r2SCAN meta-GGA predicts that NbAu (Pnma) has a bulk modulus of 190 GPa. MACE-MPA-0 (machine-learned potential) gives GaAl4PAs4 (R3m) a bulk modulus of 83 GPa. PET-OMAD-S (machine-learned potential) predicts that GeSc2S4 (I-4m2) has a bulk modulus of 71 GPa. MACE-MPA-0 (machine-learned potential) predicts that Hf6MoCu (Pmmm) (on the lattice of Ti6MoCu) has a bulk modulus of 246 GPa. PET-MAD-S 1.6 (machine-learned potential) predicts that Ga4Al3P2As5 (Imm2) has a bulk modulus of 69 GPa. WC predicts that LaRh3B (Pm-3m) has a bulk modulus of 184 GPa. PET-OMat-S (machine-learned potential) gives Ti2P (Pnma) a bulk modulus of 152 GPa. MACE-MPA-0 (machine-learned potential) predicts that Pt4Pd4Ga (I4/mmm) has a bulk modulus of 199 GPa. GGA-PBEsol gives Mg3Al2Se6 (R3) a bulk modulus of 33 GPa. optB86b-vdW predicts that ZrOs2Sn (Fm-3m) has a bulk modulus of 229 GPa. GGA-PBEsol predicts that NiAgIr6 (P4/mmm) has a bulk modulus of 315 GPa. PET-OMAD-S (machine-learned potential) predicts that Ta3GaC2 (P63/mmc) has a bulk modulus of 213 GPa. AM05 predicts that SrMoS3 (Pm-3m) has a bulk modulus of 97 GPa. PET-OMat-S (machine-learned potential) gives Zr4CuAl (P4/mmm) a bulk modulus of 95 GPa. MACE-MPA-0 (machine-learned potential) gives ordered GaP0.8As0.2 (R-3m) a bulk modulus of 86 GPa. MACE-MPA-0+D3(BJ) (machine-learned potential) gives TiMnIrGe (F-43m) a bulk modulus of 212 GPa.